bare (100) face of TiN, surface Ti atom (bonded to 5 N, and to Cl of the adsorbate; 0.1 Å below the adsorbate-free surface's top heavy atom; one of 3 alike) beside intact adsorbed AlCl3, surface concentration Γ = 0.86 nm⁻² by PBEsol ΔSCF on r2SCAN+rVV10 geometries (remark: its lab check passed, but had no case like this; its calibration, in a metal, may not carry over) => Ti 2p3/2 XPS peak position on a Fermi-referenced binding-energy scale calibrated with one measured line 454.80 eV
gas-phase dissociation Pd(allyl)(OH) → Pd(OH) + allyl by B2GP-PLYP-D3(BJ)//ωB97X-D3(BJ) (remark: not checked against measurements) => D_0 3.08 eV
isolated Li atom on a suspended pristine 1H-TaS<sub>2</sub> monolayer, at its final position after adsorption by rev-vdW-DF2 (remark: the same calculation in r2SCAN+rVV10 missed its lab check) => distance from the sheet's mid-plane 3.03 Å
ZrO2 [Pca21], Ca on Zr's site by r2SCAN with HSE06 band edges + a polaron self-interaction correction (remark: a charge may not be stable; such peaks were too low in GaN) => emission maximum assuming radiative electron capture by a center of charge -1 3.37 eV
a-InGaZnO<sub>4</sub> model prepared by cooling at 3 K/ps, O atom (bonded to 1 In, 1 Ga and 1 Zn; 3.84 Å from the defect) at an O vacancy holding two H (charge +2; as one H on metal and a hydroxyl; the missing O was bonded to 1 In, 1 Ga and 1 Zn; nearest metals In at 2.0 Å, Ga at 2.0 Å, Zn at 2.5 Å, Zn at 2.9 Å and Ga at 2.9 Å) by r2SCAN (remark: such values missed their lab check; a learned potential made the glass) => nuclear quadrupole coupling constant C_Q of ¹⁷O 4.01 MHz, asymmetry parameter of the nuclear quadrupole interaction 0.10
gas-phase ion-pair formation e⁻ + SiH3(dmae) → SiH2(dmae)⁺ + H⁻ + e⁻, dmae: 2-dimethylaminoethoxo by PBE0-D3(BJ)//ωB97X-D3(BJ) (remark: not checked against measurements) => thermodynamic threshold energy at 0 K 7.55 eV
bare Cu(111), ordered monolayer of the thiol C18H38S (R-SH → RS* + ½ H2, R = octadecyl), 3.64 molecules per nm², 1 per cell by rev-vdW-DF2 (remark: without the metal adatoms that real thiolates bind) => number of tail bonds in the gauche conformation 0 per cell, mean count of surface attachment bonds 2 per molecule, mean bond length between adsorbate S and surface Cu 2.29 Å
alpha-Al<sub>2</sub>O<sub>3</sub> [R-3c], C<sub>i</sub>, N↑ − N↓ equivalent to 1 μB at q = -1 and 0 μB at q = -2 by HISS => mass-weighted displacement ΔQ between charge states -1 and -2 3.19 amu^½ Å, largest single-atom relaxation between charge states -1 and -2 0.41 Å
Hf [P6<sub>3</sub>/mmc], migration of the Hf vacancy, diffusion of a constituent element by PBEsol on r2SCAN geometries (remark: not checked against measurements) => barrier to long-range 3D migration 0.92 eV
polar orthorhombic (Pca21) Hf<sub>0.5</sub>Zr<sub>0.5</sub>O<sub>2</sub> with Sr on 3.12% of the cation sites and compensating vacancies on 1.56% of the O sites, (111) film, -1% biaxial strain, Zr<sub>16</sub>Hf<sub>15</sub>SrO<sub>63</sub> SQS cell, single domain, axis 1 = long axis, axis 3 ∥ P (fluorite reference) by r2SCAN+rVV10 (remark: not checked against measurements) => elastic tensor component C<sub>44</sub> 91 GPa, elastic tensor component C<sub>55</sub> 91 GPa, elastic tensor component C<sub>66</sub> 124 GPa
vacuum-separated HfO<sub>2</sub> (111) slab containing 5 cation layers and constructed from the monoclinic structure (space group P21/c), 6 H<sub>2</sub>O adsorbed on each surface per 49 Å² cell by PBEsol on r2SCAN+rVV10 geometries (remark: not checked against measurements) => formation energy relative to monoclinic P21/c bulk and gas-phase H<sub>2</sub>O at 0 K -225.5 meV per cation
bare (110) face of NiAl, surface Ni atom (bonded to 6 Al and 4 Ni, and to W of the adsorbate; 0.2 Å below the adsorbate-free surface's top heavy atom) beside reacted WCl6 (split into Cl4W (on Al and Ni) and 2 × Cl (on Al and Ni)), surface concentration Γ = 1.08 nm⁻² by r2SCAN+rVV10 (remark: other products may be lower) => length of the shortest nickel–aluminum bond 2.40 Å, longest Ni–Al bond length 2.54 Å, lower end of the Ni–Ni bond-length range 2.74 Å, Ni-Ni bond length (max) 2.90 Å, r(Ni_surf–W_ads) 2.23 Å